Simulation summary

Q: What does CCSD(T)//ωB97X-D3(BJ) give for the gas-phase ligand-exchange reaction MoI4 + BCl3 → MoClI3 + BCl2I (remark: not checked against measurements)?
A: The ΔH_r(T = 298 K) is 40.7 kJ mol⁻¹.

Task: estimate the r²SCAN result for an O atom (bonded to 2 In, 1 Ga and 1 Zn; 2.56 Å from the defect) at an O vacancy (charge +2; the missing O was bonded to 2 In and 1 Ga; nearest metals Ga at 2.3 Å, In at 2.5 Å, In at 2.6 Å, Zn at 2.9 Å and In at 3.1 Å) in amorphous In-Ga-Zn oxide (In:Ga:Zn = 3:2:1) (remark: not checked against measurements; a learned potential made the glass; without the cell's charged background, about 0.2 eV higher per unit of positive charge; with the core hole its sign may differ).
Answer: initial-state ΔBE(O 1s) vs. the O mean in the defect-free film 0.34 eV and initial-state contribution to the O 1s binding energy shift, referenced to the same atom with no defect present -0.04 eV

Q: What does DLPNO-CCSD(T)/CBS//B3LYP-D4 plus ωB97M-V/SMD solvation give for aq. H2O2 oxidation of Ge(SiH3)(OH)2-SiH3 (Ge-Si bond, SiGe cluster model) (with 1 more explicit water and 1 M etchant, oxidation over multiple steps) (remark: this method missed its lab check; the change with temperature is unreliable; ωB97M-V's barriers for Ge and SiGe are far above those from measured etch rates)?
A: The lg(k/s⁻¹) per bond from Eyring theory at 80 °C and c(etchant) = 1 mol/L is -3.8.

Q: What does r2SCAN + T-matrix and Boltzmann transport give for Cd incorporated on the Si sublattice in zinc blende GeSi (ordered model, q = -2, n_def = 1×10²⁰ cm⁻³, without phonon-carrier scattering) (remark: this method missed its lab check on dopants that give free carriers; the real, disordered material conducts heat much less well)?
A: The lattice thermal conductivity suppression (1 − κ_L/κ_L,0) at 300 K is 68 % and the extra thermal resistivity at T = 300 K is 17 m K/kW.

Q: What does RPBE//r2SCAN+rVV10 give for 4H-SiC(0001), with one H on each top Si atom, after adsorbing 3.1 HCl per nm² (0.98 nm² cell) (remark: a rebuilt layer, which a real surface needn't reach; on the hexagonally stacked one of this polytype's two terraces; r2SCAN+rVV10 missed its lab check on level shifts)?
A: The vacuum level shift relative to the unmodified surface, referenced to the electrostatic potential deep in the slab is 0.07 eV.

Q: What does r²SCAN give for an O atom (neighbours Zn at 1.84 Å (which has 4 O), Zn at 1.88 Å (4 O), Zn at 1.89 Å (4 O); 3.08 Å from the defect) at an O vacancy holding two H (charge 0; as two H on metals; the missing O was bonded to 4 Zn; nearest metals Zn at 2.0 Å, Zn at 2.1 Å, Zn at 2.4 Å, Zn at 2.8 Å and Zn at 2.9 Å) in amorphous Ga-Zn-O with Ga:Zn = 1:5 (remark: not checked against measurements; a learned potential made the glass; includes a lasting rearrangement of the glass; with the core hole its sign may differ)?
A: The initial-state ΔBE(O 1s) vs. the O mean in the defect-free film is -0.86 eV and the initial-state contribution to the O 1s binding energy shift, referenced to the same atom with no defect present is -0.77 eV.

Q: What does r²SCAN give for the I interstitial in Ni2Al3 in P-3m1 (minimum-energy configuration, I_Al plus kicked-out Al, I coordination 6 Ni + 6 Al, off-lattice host Al)?
A: The I Bader charge is -0.40 e and the iodine atomic volume V from Bader partitioning is 22.2 Å^3.

Task: estimate the HSE06 on r2SCAN geometries result for an O atom (bonded to 2 Ga at 1.84 Å) in amorphous oxide with a metal composition of In:Ga:Zn = 2:3:1 (defect-free quenched configuration #7) (remark: such values missed their lab check; a learned potential made the glass).
Answer: C_Q(¹⁷O) 5.13 MHz

Task: estimate the ωB97M-V/SMD//B3LYP-D4 result for the wet-etch step in which aqueous HF2⁻ breaks the Si-O bond of the SiO2 cluster model SiF3-OSi(OH)3 (with 1 more explicit water and 1 M etchant, adduct-forming associative path) (remark: this method missed its lab check; with so few waters the separated reactants lie too high, so the etchant seems too reactive).
Answer: electronic energy of INT3 (adduct) relative to the separated reactants -119.4 kJ mol⁻¹, ΔE_elec of TS4 (Si–O cleavage) vs. separated reactants -105.1 kJ mol⁻¹ and electronic energy of the post-reactive complex measured from the reactants at infinite separation -133.6 kJ mol⁻¹

Q: What does HSE06 (relaxed in HSE06) give for substitutional F on the O site in amorphous Ga-Zn-O (Ga:Zn = 5:1) (O site, originally CN = 3 with r(O–Ga) = 1.81, 1.92 Å and r(O–Zn) = 2.02 Å) (remark: a learned potential made the glass; not checked against measurements; one site in one model)?
A: The Fermi level, counted upwards from the conduction band minimum, at which the ion takes two electrons and parts into a neutral O vacancy and a distant ion (charge +1) is 0.08 eV.

Task: estimate the RPBE//r2SCAN+rVV10 result for the reaction TiCl4 → TiCl3* + Cl* (dissociative adsorption) on clean ruthenium (0001) surface (1.01 nm² simulation cell) (remark: r2SCAN+rVV10 missed its lab check on barriers; a higher saddle may lie on the way; other bonds change too; the saddle covers only a later part of the step; the saddle covers only part of the step).
Answer: activation energy of the reverse reaction 0.22 eV

Task: estimate the DD-PBE0 on HSE06 geometries result for a complex of Zn incorporated on the Sn sublattice and Zn incorporated on the Sn sublattice in tetragonal rutile stannic oxide (charge -3, spin 1/2, about Cs symmetry, nucleus: Sn with 6 O at 2.00 to 2.10 Å, 2.1 Å from the atom with the most spin).
Answer: net unpaired spin inside the atomic Voronoi polyhedron -0.006 electrons